Calculated properties

Compound  Case  Theory  Remark  Activation energy from the adsorbed reactant [eV]  Apparent activation energy relative to the gas-phase reactant [eV]
reaction Ir(MeCp)(chd)* → Ir(chd)* + (MeCp)* on Ir(211)  chd: 1,3-cyclohexadiene  optB88-vdW//rev-vdW-DF2  the same calculation in rev-vdW-DF2 missed its lab check  0.89  -3.88
the reaction CH2NH* → CHNH* + H* on Si-terminated MnP-type RhSi(011) (axes b < a < c)  -  optB88-vdW//rev-vdW-DF2  the same calculation in rev-vdW-DF2 missed its lab check  0.76  -0.72